We ran r²SCAN ΔSCF on r²SCAN+rVV10 geometries on a Ta atom (in Cl3Ta; bonded to 3 Cl, and to 3 O of the surface) of the adsorbed product of the step O-H* + O-TaCl4* → (O)2TaCl3* + HCl (earlier: TaCl5 binds at O-H and loses Cl as HCl) on amorphous Ta2O5 bearing 4.7 OH groups per square nanometer (at a coverage of 0.79/nm²) (remark: its lab check passed, but had no case like this; one small patch, and a learned potential made the glass; the surface is metastable, as it has a lower form; the product may have lower forms; less sure for a transition metal in a compound) and found that its core-level Ta 4f7/2 binding-energy shift (relative to the substrate's own line) is -0.43 eV, its initial-state part of the Ta 4f7/2 shift (relative to the substrate's own line) is -0.44 eV and its final-state (screening) part of the Ta 4f7/2 shift (relative to the substrate's own line) is 0.01 eV.
We ran PBEsol ΔSCF on r²SCAN+rVV10 geometries on a surface Ta atom (bonded to H and 4 N, and to Si of the adsorbate; 0.5 Å below the adsorbate-free surface's top heavy atom; one of 2 alike) beside reacted SiH3 (split into SiH (on N and Ta) and 2 × H (on Ta)) on structurally distorted (100)-oriented cubic TaN with a bare surface (at a coverage of 0.65/nm²) (remark: its lab check passed, but had no case like this; the thin slab distorts; the surface is metastable, as it has a lower form; the slab is probably too thin, so it may be 0.4 eV off; other products may be lower) and found that its core-level Ta 4f7/2 binding-energy shift (relative to the substrate's own line) is -0.98 eV.
We ran RPBE ΔSCF on r²SCAN+rVV10 geometries on a Ta atom (bonded to 4 N, and to 2 Si of the surface) of intact adsorbed Ta(NtBu)(NEt2)3 on clean (001)-oriented C54 TiSi2 surface (at a coverage of 0.64/nm²) (remark: not checked against measurements; the thin slab distorts; the surface is metastable, as it has a lower form; partly dissociated, with a bond stretched by over 18%; at best metastable, as a reacted form is lower; a bond of the surface opens; less sure for a transition metal in a compound) and found that its core-level Ta 4f7/2 binding-energy shift (relative to Ta bonded to 4 N in gaseous Ta(NtBu)(NEt2)3, after adding the adsorbate-free surface's work function) is -1.12 eV.
When a Ta atom (bonded to 5 N, and to O of the surface) of intact adsorbed Ta(NMe2)5 on amorphous Al2O3 bearing 7.2 OH groups per square nanometer (at a coverage of 0.45/nm²) is calculated with r²SCAN ΔSCF on r²SCAN+rVV10 geometries (remark: not checked against measurements; one small patch, and a learned potential made the glass; the surface is metastable, as it has a lower form; partly dissociated, with a bond stretched by over 18%; at best metastable, as a reacted form is lower; a bond of the surface opens; less sure for a transition metal in a compound), the core-level Ta 4f7/2 binding-energy shift (relative to Ta bonded to 5 N in gaseous Ta(NMe2)5) is 0.08 eV, the initial-state part of the Ta 4f7/2 shift (relative to Ta bonded to 5 N in gaseous Ta(NMe2)5) is 0.75 eV and the final-state (screening) part of the Ta 4f7/2 shift (relative to Ta bonded to 5 N in gaseous Ta(NMe2)5) is -0.67 eV.
We ran HSE06 ΔSCF on r²SCAN+rVV10 geometries on a Ta atom (bonded to 5 Cl, and to O of the surface) of intact adsorbed TaCl5 on bare MgO (100) substrate (at a coverage of 0.71/nm²) (remark: not checked against measurements; a bond of the surface opens; less sure, as electrons probably drifted into a level that the hole pulls down; less sure for a transition metal in a compound) and found that its core-level Ta 4f7/2 binding-energy shift (relative to Ta bonded to 5 Cl in gaseous TaCl5) is -2.44 eV.
When a Ta atom (in Cl3H2NTa; bonded to N and 3 Cl, and to 2 O of the surface) of the adsorbed product of the step O-TaCl4* + NH3 → O-TaCl3(NH2)* + HCl (earlier: TaCl5 binds at O-H and loses Cl as HCl) on α-cristobalite SiO2(101) with 4.9 single silanols per nm² (coverage 0.61 per nm²) is calculated with PBEsol ΔSCF on r²SCAN+rVV10 geometries (remark: not checked against measurements; the product may have lower forms; less sure for a transition metal in a compound), the core-level Ta 4f7/2 binding-energy shift (relative to Ta bonded to 5 Cl in gaseous TaCl5) is -1.16 eV.
We ran RPBE ΔSCF on r²SCAN+rVV10 geometries on a Ta atom (bonded to H and 5 Cl) of intact adsorbed TaCl5 on fully oxygen-covered TiN(111), with the O adatoms extending the N sublattice and a third of them carrying H (at a coverage of 1.08/nm²) (remark: not checked against measurements; an idealized termination; a bond of the surface opens; less sure for a transition metal in a compound) and found that its core-level Ta 4f7/2 binding-energy shift (relative to Ta bonded to 5 Cl in gaseous TaCl5, after adding the adsorbate-free surface's work function) is -4.94 eV.